{"formula": "K2ReOBr5", "sg": "I4mm", "xc": "r²SCAN+rVV10", "number of electrons in occupied 4p states per Br atom": 5.4, "bromine 4p band centre (filled states only, valence band top at zero) [eV]": -2.83}